Simulation summary

With PBEsol+D3(BJ), we obtain for a Cu_Ga center in chalcopyrite AgGaSe2 (1 of 8 replaced) (remark: doubtful: it includes the strain energy of another functional's geometry) a substitution energy of 2.3 eV.

With PET-OMat-S (machine-learned potential), we obtain for a Ni_Si center in TiSi2 (P3_212) (1 of 18 replaced) a substitution energy of 0.8 eV.

With PBEsol, we obtain for a P_S center (site 1 of 2) in GaAlS3 (R32) (1 of 24 replaced) a substitution energy of 2.3 eV.

Calculations on Zn substituting for Si in ZrSiS (P4/nmm) (1 in 8) with PET-OMat-S (machine-learned potential) yield a substitution energy of 0.9 eV.

Calculations on a Sb_Ge center (site 2 of 2) in Co2GeSi (R3) (1 of 8 replaced) with HSE06 (remark: doubtful: it includes the strain energy of another functional's geometry) yield a substitution energy of 1.3 eV.

Calculations on a Ti_La center in orthorhombic perovskite LaGaO3 (1 of 8 replaced) with PET-OMat-S (machine-learned potential) yield a substitution energy of 3.4 eV.

With PET-OMat-S (machine-learned potential), we obtain for Mn substituting for Mg (next to 4 Ir, 4 Li and 6 Mg) in Li2MgIr (P-43m) (1 in 8) a substitution energy of 0.3 eV.

With r2SCAN, we obtain for a Te_P center (next to 2 P) in HgP2 (P4_32_12) (1 of 32 replaced) a substitution energy of 1.3 eV.